DFT results

1. Σ9(221) grain boundary in Cu with O at interstitial site 1 and S at the tight substitutional site: LDA (Quantum ESPRESSO, on a learned potential's structure) segregation energy per defect -0.782 eV, EGB -0.4 J/m2
2. Σ11(113) grain boundary in Cu with a vacancy at the most open host site and substitutional S at the tightest site (2-fold supercell): r2SCAN (our DFT code, relaxing) segregation energy per defect -0.398 eV, grain boundary excess volume 1.17 Å, specific resistance 0.8874 fΩ m²
3. H-decorated Ir Σ3(111) grain boundary (interstices 2 and 3 both occupied, 2-fold cell): PET-MAD (a learned potential) segregation energy per defect -0.26 eV, EGB -0.552 J/m2, grain boundary excess volume 0.493 Å
4. Cu Σ13(134) GB with the atoms at its large-volume site and its small-volume site removed: PET-MAD (a learned potential) segregation energy per defect -1.18 eV, grain boundary excess volume 0.272 Å
5. a Σ27(115) grain boundary in Cu with C in hole 2 and C for its roomy atom, in a 2-fold cell: PET-MAD (a learned potential) segregation energy per defect -0.696 eV, EGB 0.105 J/m2, grain boundary excess volume 0.811 Å
6. Σ13(134) Mo grain boundary with a vacant tight Mo site, co-doped with O in interstitial position 3 and C on the open Mo site: PET-MAD (a learned potential) segregation energy per defect -1.02 eV, EGB 1.47 J/m2, grain boundary excess volume 1.44 Å
7. (10-11) grain boundary in Ru with O at interstitial sites 2 and 3: r²SCAN segregation energy per defect -1.98 eV, EGB -4.25 J/m2, grain boundary excess volume 1.41 Å
8. a (20-21) grain boundary in Ru with S in hole 1 and S for its roomy atom: PET-MAD (a learned potential) segregation energy per defect -0.459 eV, EGB 0.21 J/m2, grain boundary excess volume 1.11 Å
9. a (10-12) grain boundary in Ru with C in hole 2 and C for its tight atom: PET-MAD (a learned potential) segregation energy per defect -0.457 eV, grain boundary excess volume 0.793 Å
10. a (10-11) grain boundary in Ru with O in hole 1 and C in hole 2: PET-MAD (a learned potential) segregation energy per defect -0.703 eV, EGB -1.31 J/m2, grain boundary excess volume 1.03 Å
11. F-doped W Σ5(310) GB (interstitial site 1): PET-MAD (a learned potential) segregation energy per defect -3.03 eV, grain boundary excess volume 0.643 Å
12. (11-21) GB in Ru containing B interstitials at sites 1, 2 and 3: PET-MAD (a learned potential) segregation energy per defect -1.09 eV, grain boundary excess volume 1.02 Å